formula	symmetry	case	method	result
WRu2Al	P4/mmm, no. 123	-	vdW-DF2	density of states within about 0.2 eV of the Fermi energy 0.564 states/eV per atom; mean magnitude of the group velocity on the Fermi surface 4.889 10⁵ m/s
FeNi3B2	C2, no. 5	Zn at the Ni position (Zn_Ni) (next to 4 B, 4 Fe and 7 Ni), doped with 16.7% zinc	DFT (r2SCAN)	density of states within about 0.4 eV of the Fermi energy 0.475 states/eV per atom; spin polarization near the Fermi level -27.54 %; net spin magnetisation per cell 4.968 μ_B; maximum spin magnetic moment on a single atom 2.521 μ_B
SrTeH6	C2/m, no. 12	-	DFT-PBEsol	enthalpy of formation 0.29 eV atom⁻¹
KPF6	R-3	(11-20) surface, 3.7 Å film	hybrid DFT (HSE06)	electron affinity χ 1.28 eV